Calculated properties

- Gd,Ti-codoped polar orthorhombic (Pca2_1) ZrO₂ with Gd on 6.25% and Ti on 3.12% of the cation sites and compensating vacancies on 1.56% of the O sites, unstressed, one Zr₂₉Gd₂TiO₆₃ SQS, uniform polarization inversion, polar → tetragonal → reversed polar: r²SCAN (remark: not checked against measurements) switching barrier 19.6 meV per formula unit, energy of the reversed state relative to the start, with the dopants left in place 0.4 meV per formula unit, spontaneous polarization (half the charge switched along c) 45.2 μC/cm²
- wurtzite AlN co-doped with Mg (16.7% of cation sites) and Ti (16.7% of cation sites), 0 GPa, one Al₃₂Mg₈Ti₈N₄₈ quasirandom supercell, lowest of the unconstrained ferroelectric switching paths found, 48 formula units: GGA-PBEsol (remark: not checked against measurements) switching barrier 64.8 meV per formula unit
- layer-ordered wurtzite AlN with Y on 8.33% of cation sites, all in every second (0001) cation layer, zero stress, Al₄₄Y₄N₄₈ supercell, lowest-energy unconstrained polarization switching path found for 48 formula units: DFT-LDA (remark: not checked against measurements) switching barrier 83.7 meV per formula unit
- HfO₂ (polar orthorhombic Pca2₁) doped with Sr on 3.12% of the cation sublattice and charge-balanced by vacancies on 1.56% of O sites, (001)-oriented film at -3% epitaxial strain, biaxial, one Hf₃₁SrO₆₃ special quasirandom structure, uniform switching through the t-phase: HSE06 on r²SCAN+rVV10 geometries (remark: not checked against measurements) switching barrier 64.9 meV per formula unit
- HfO₂ in the polar orthorhombic Pca2_1 phase, +1% biaxially strained (001) film, homogeneous polarization reversal by polar/spacer layer interchange: RPA@r²SCAN on r²SCAN+rVV10 geometries (remark: not checked against measurements; the band's highest image may be no saddle) switching barrier 93.4 meV per formula unit
- wurtzite GaN co-doped with Ca (8.33% of cation sites) and Si (8.33% of cation sites), 0 GPa, one Ga₄₀Ca₄Si₄N₄₈ quasirandom supercell, lowest of the unconstrained ferroelectric switching paths found, 48 formula units: GGA-PBEsol (remark: not checked against measurements) switching barrier 90.1 meV per formula unit
- wurtzite AlN co-doped with Zn (25% of cation sites) and W (8.33% of cation sites), 0 GPa, one Al₃₂Zn₁₂W₄N₄₈ quasirandom supercell, lowest of the unconstrained ferroelectric switching paths found, 48 formula units: GGA-PBEsol (remark: not checked against measurements) switching barrier 84.5 meV per formula unit
- Pca2₁ Hf₀.₅Zr₀.₅O₂ with 18.8% Sn on the cation sites, stress-free boundary conditions, one quasirandom Hf₁₃Zr₁₃Sn₆O₆₄ simulation cell, whole-cell polarization switching that swaps polar and spacer layers: r²SCAN (remark: not checked against measurements) switching barrier 9.8 meV per formula unit, energy of the reversed state relative to the start, with the dopants left in place -5.6 meV per formula unit, spontaneous polarization (half the charge switched along c) 39.3 μC/cm²
- Hf₀.₅Zr₀.₅O₂ (polar orthorhombic Pca2₁) doped with Sr on 3.12% of the cation sublattice and charge-balanced by vacancies on 1.56% of O sites, zero external stress, single Zr₁₆Hf₁₅SrO₆₃ SQS cell, concerted ferroelectric switching by O migration across the cation layers via Pbcm: HSE06 on r²SCAN+rVV10 geometries (remark: not checked against measurements) switching barrier 174.7 meV per formula unit
- polar orthorhombic (Pca21) ZrO2 with Y on 6.25% of the cation sites, Ti on 3.12% of the cation sites and compensating vacancies on 1.56% of the O sites, stress-free, one quasi-random Zr29Y2TiO63 cell, uniform polarization reversal with the polar and spacer layers swapping roles: GGA-PBEsol (remark: not checked against measurements) switching barrier 21.4 meV per formula unit, energy of the reversed state relative to the start, with the dopants left in place 9.1 meV per formula unit, spontaneous polarization (half the charge switched along c) 48.0 μC/cm²
- Hf₀.₅Zr₀.₅O₂ (polar orthorhombic Pca2₁) doped with Gd on 6.25% of the cation sublattice and charge-balanced by vacancies on 1.56% of O sites, (111)-oriented film at -2% epitaxial strain, biaxial, one Hf₁₅Zr₁₅Gd₂O₆₃ special quasirandom structure, uniform switching through the t-phase: GGA-PBEsol (remark: not checked against measurements) switching barrier 44.5 meV per formula unit, energy of the reversed state relative to the start, with the dopants left in place 24.6 meV per formula unit, spontaneous polarization (half the charge switched along c) 51.9 μC/cm²
- polar orthorhombic (Pca21) HfO2 with Yb on 12.5% of the cation sites and compensating vacancies on 3.12% of the O sites, stress-free, one quasi-random Hf28Yb4O62 cell, uniform polarization reversal through the tetragonal structure: GGA-PBEsol (remark: not checked against measurements) switching barrier 36.3 meV per formula unit, energy of the reversed state relative to the start, with the dopants left in place 30.0 meV per formula unit, spontaneous polarization (half the charge switched along c) 39.4 μC/cm²
- wurtzite AlN co-doped with Zn (8.33% of cation sites) and Si (8.33% of cation sites), (0001) film, +1% biaxial strain, Al₄₀Zn₄Si₄N₄₈ SQS cell, homogeneous polarization switching via the h-BN-like structure: HSE06 on r²SCAN+rVV10 geometries (remark: not checked against measurements) switching barrier 382.6 meV per formula unit
- wurtzite AlN co-doped with Mg (8.33% of cation sites) and Si (8.33% of cation sites), fully relaxed, one Al₄₀Mg₄Si₄N₄₈ SQS, uniform switching through the layered hexagonal (P6_3/mmc) structure: DFT-LDA (remark: not checked against measurements) switching barrier 185.3 meV per formula unit, energy of the reversed state relative to the start, with the dopants left in place 2.0 meV per formula unit, spontaneous polarization (half the charge switched along c) 136.2 μC/cm²
- wurtzite AlN co-doped with Be (16.7% of cation sites) and Hf (16.7% of cation sites), 0 GPa, one Al₃₂Be₈Hf₈N₄₈ quasirandom supercell, lowest of the unconstrained ferroelectric switching paths found, 48 formula units: DFT-LDA (remark: not checked against measurements) switching barrier 43.7 meV per formula unit
- Sc-substituted wurtzite AlN (20.8% cation-site substitution), 0 GPa, one Al₃₈Sc₁₀N₄₈ quasirandom supercell, lowest of the unconstrained ferroelectric switching paths found, 48 formula units: GGA-PBEsol (remark: not checked against measurements) switching barrier 76.1 meV per formula unit
- polar orthorhombic (Pca21) HfO2 with Al on 6.25% of the cation sites and compensating vacancies on 1.56% of the O sites, (001) film at 0% biaxial strain, one quasi-random Hf30Al2O63 cell, uniform polarization reversal with oxygen crossing the cation planes, through Pbcm: r²SCAN+rVV10 (remark: not checked against measurements) switching barrier 159.1 meV per formula unit, energy of the reversed state relative to the start, with the dopants left in place 13.9 meV per formula unit, spontaneous polarization (half the charge switched along c) 72.4 μC/cm²
- polar orthorhombic (Pca21) Hf0.5Zr0.5O2 with Fe on 18.8% of the cation sites and compensating vacancies on 4.69% of the O sites, stress-free, one quasi-random Hf13Zr13Fe6O61 cell, lowest unconstrained path found for polarization reversal in 32 formula units: HSE06 on r²SCAN+rVV10 geometries (remark: not checked against measurements; the path passes a structure below both polar states; the saddle is unconfirmed) switching barrier 15.2 meV per formula unit
- Y,Gd-codoped polar orthorhombic (Pca2_1) HfO₂ with Y on 3.12% and Gd on 3.12% of the cation sites and compensating vacancies on 1.56% of the O sites, 0 GPa, one Hf₃₀YGdO₆₃ quasirandom supercell, lowest of the unconstrained ferroelectric switching paths found, 32 formula units: r²SCAN+rVV10 (remark: not checked against measurements) switching barrier 51.2 meV per formula unit
- Gd-substituted wurtzite Al₀.₇₅Sc₀.₂₅N (4.17% cation-site substitution), fully relaxed, one Al₃₄Sc₁₂Gd₂N₄₈ SQS, uniform switching through the layered hexagonal (P6_3/mmc) structure: HSE06 on r²SCAN+rVV10 geometries (remark: not checked against measurements) switching barrier 139.1 meV per formula unit
- Gd,Ge-codoped polar orthorhombic (Pca2_1) HfO₂ with Gd on 12.5% and Ge on 6.25% of the cation sites and compensating vacancies on 3.12% of the O sites, 0 GPa, one Hf₂₆Gd₄Ge₂O₆₂ quasirandom supercell, lowest of the unconstrained ferroelectric switching paths found, 32 formula units: r²SCAN+rVV10 (remark: not checked against measurements) switching barrier 115.6 meV per formula unit
- polar orthorhombic (Pca21) ZrO2 with La on 3.12% of the cation sites and Ta on 3.12% of the cation sites, stress-free, one quasi-random Zr30LaTaO64 cell, lowest unconstrained path found for polarization reversal in 32 formula units: r²SCAN (remark: not checked against measurements) switching barrier 30.7 meV per formula unit
- HfO₂ (polar orthorhombic Pca2₁) doped with In on 18.8% of the cation sublattice and charge-balanced by vacancies on 4.69% of O sites, zero external stress, single Hf₂₆In₆O₆₁ SQS cell, concerted ferroelectric switching by O migration across the cation layers via Pbcm: HSE06 on r²SCAN+rVV10 geometries (remark: not checked against measurements) switching barrier 203.3 meV per formula unit
- HfO₂ (polar orthorhombic Pca2₁) doped with Mn on 6.25% of the cation sublattice and charge-balanced by vacancies on 3.12% of O sites, 0 GPa, one Hf₃₀Mn₂O₆₂ quasirandom supercell, lowest of the unconstrained ferroelectric switching paths found, 32 formula units: r²SCAN (remark: not checked against measurements) switching barrier 37.1 meV per formula unit